With DFT (LDA), we obtain for rhombohedral Cu3Al4 intermetallic (R-3m) a N(E) within ~0.4 eV of E_F of 0.317 states/eV per atom. With HISS, we obtain for the neutral zirconium vacancy (VZr) (site 3 of 3) in tetragonal Zr5Cu3 intermetallic (P4/mmm) (32-atom simulation cell) a N(E) within ~0.4 eV of E_F of 0.774 states/eV per atom. Calculations on substitutional silver on the palladium site (AgPd) in cubic BaSr3Pd intermetallic (Pm-3m) (25% Ag doping) with HISS yield a N(E) within ~0.4 eV of E_F of 0.732 states/eV per atom. Calculations on substitutional selenium on the phosphorus site (SeP) in cubic protactinium phosphide (Pa3P4) (I-43d) (on 1 of 16 sublattice sites) with OFR2 yield a N(E) within ~0.4 eV of E_F of 1.451 states/eV per atom. Calculations on substitutional gallium on the zinc site (GaZn) (next to 8 Mg and 4 Zn) in monoclinic ordered Mg0.625Zn0.375 (C2/m) (on 1 of 12 sublattice sites) with DFT (r2SCAN) yield a N(E) within ~0.4 eV of E_F of 0.299 states/eV per atom. With DFT-PBEsol, we obtain for a neutral F vacancy (next to 1 Ag) in SrAg2BiF8 (P-1) (36-atom cell) a N(E) within ~0.4 eV of E_F of 0.505 states/eV per atom. With DFT (r2SCAN), we obtain for Ba2HfFeO6 (Fm-3m) a N(E) within ~0.4 eV of E_F of 0.165 states/eV per atom, a degree of spin polarisation around E_F of 90.41 % and a largest local spin magnetic moment μ_spin of 3.424 μB. Calculations on a neutral Pd vacancy (site 4 of 4) in Pd9Au2Ag (P4/mmm) (24-atom cell) with r2SCAN+D3(BJ)-ATM yield a N(E) within ~0.4 eV of E_F of 1.135 states/eV per atom. Calculations on cubic AuCu4Sn intermetallic (F-43m) with r2SCAN-L yield a N(E) within ~0.4 eV of E_F of 0.373 states/eV per atom. Calculations on a neutral Yb vacancy (site 3 of 3) in Yb7Au3 (P63mc) (40-atom cell) with DFT-PBEsol (remark: doubtful: the average over energy may be far from the value at the Fermi level itself, and can even change the other way) yield a N(E) within ~0.4 eV of E_F of 6.685 states/eV per atom. With r2SCAN+D3(BJ)-ATM, we obtain for a neutral boron interstitial defect (B_i) in rhombohedral SrZn2In intermetallic (R3m) (32-atom simulation cell) a N(E) within ~0.4 eV of E_F of 0.432 states/eV per atom. Calculations on the neutral silver vacancy (VAg) in tetragonal MgAgCu2 intermetallic (I-4m2) (32-atom simulation cell) with DFT (r2SCAN) yield a N(E) within ~0.4 eV of E_F of 0.281 states/eV per atom. With v2-sregTM, we obtain for Mo substituting for Sn in δ-AuSn (P63/mmc) (1 in 16) a N(E) within ~0.4 eV of E_F of 0.400 states/eV per atom, a degree of spin polarisation around E_F of 5.12 %, a net spin magnetization integrated over the cell of 3.686 μB and a largest local spin magnetic moment μ_spin of 2.778 μB. With DFT (LDA), we obtain for tetragonal ScNi2Cu4 intermetallic (I4/mmm) a N(E) within ~0.4 eV of E_F of 0.675 states/eV per atom. With HISS, we obtain for monoclinic lanthanum iodide (LaI2) (Cm) a N(E) within ~0.4 eV of E_F of 0.776 states/eV per atom. With HISS, we obtain for substitutional molybdenum on the tungsten site (MoW) (next to 8 Nb) in orthorhombic ordered Ta0.25Nb0.75W (Pmmm) (25% Mo doping) a N(E) within ~0.4 eV of E_F of 0.626 states/eV per atom. With DFT (r2SCAN), we obtain for the neutral titanium vacancy (VTi) in rhombohedral chromium titanium hafnium nitride (Cr2TiHf2N5) (R-3m) (40-atom simulation cell) a N(E) within ~0.4 eV of E_F of 0.255 states/eV per atom, a degree of spin polarisation around E_F of -7.46 % and a largest local spin magnetic moment μ_spin of 2.506 μB. With HISS, we obtain for CsCl-type VRu (remark: doubtful: the cells may be in different spin or electronic states, so their differences needn't come from the stated change) a N(E) within ~0.4 eV of E_F of 1.047 states/eV per atom. With DFT (r2SCAN), we obtain for a neutral Zr vacancy (13-fold site) in Sc3ZrO (Cm) (30-atom cell) a N(E) within ~0.4 eV of E_F of 1.012 states/eV per atom. With DFT (LDA), we obtain for neutral manganese on the tantalum site (Mn_Ta) in tetragonal TaVMn2Ir2Al2 (P-4m2) (32-atom simulation cell) a N(E) within ~0.4 eV of E_F of 0.428 states/eV per atom, a degree of spin polarisation around E_F of 22.95 %, a net spin magnetization integrated over the cell of 2.167 μB and a largest local spin magnetic moment μ_spin of 2.807 μB. With HISS, we obtain for substitutional bismuth on the cobalt site (BiCo) in χ-WCo3 (on 1 of 18 sublattice sites) (remark: doubtful: the cells may be in different spin or electronic states, so their differences needn't come from the stated change) a N(E) within ~0.4 eV of E_F of 0.361 states/eV per atom and a degree of spin polarisation around E_F of 22.94 %. Calculations on Sb substituting for Te (next to 1 Ti and 2 Zr) in HfZr2TiTe8 (P2/m) (1 in 16) with DFT (r2SCAN) yield a N(E) within ~0.4 eV of E_F of 0.294 states/eV per atom. Calculations on Bi substituting for Ge (next to 4 Ge, 1 Nb, 5 Si and 4 Ti) in Ti3NbGe5Si3 (P2) (1 in 15) with optB86b-vdW yield a N(E) within ~0.4 eV of E_F of 0.345 states/eV per atom. With DFT (r2SCAN), we obtain for Al substituting for In (site 2 of 2) in Mg12RhIn3 (P4/mmm) (16.7% Al) a N(E) within ~0.4 eV of E_F of 0.411 states/eV per atom.